{"compound": "monoclinic ordered LaW0.5Mo0.5O3", "space_group": "P21/c", "method": "r2SCAN+U", "largest atomic moment [μB]": 1.65, "magnetisation [T]": 0.00, "lead of parallel spins over the best other order [meV per magnetic atom]": -109}
{"compound": "tetragonal Mg4MnTe5", "space_group": "I-4", "method": "r2SCAN+rVV10", "remark": "the magnetic order is undecided", "largest atomic moment [μB]": 4.42, "magnetisation [T]": 0.18, "lead of parallel spins over the best other order [meV per magnetic atom]": -1}
{"compound": "Fe7AlB6", "space_group": "Amm2", "method": "r²SCAN", "largest atomic moment [μB]": 2.86, "magnetisation [T]": 1.33, "size of the spin polarisation at Fermi level [%]": 28, "lead of parallel spins over the best other order [meV per magnetic atom]": 11}
{"compound": "hexagonal VW2C3", "space_group": "P63/mmc", "method": "r²SCAN", "largest atomic moment [μB]": 0.63, "magnetisation [T]": 0.00, "size of the spin polarisation at Fermi level [%]": 0.00, "lead of parallel spins over the best other order [meV per magnetic atom]": -6}